Calculated properties

Q: What does DFT (PBEsol) give for intermetallic MnAlSn [P4/nmm]?
A: The net moment is 0.62 μB per atom.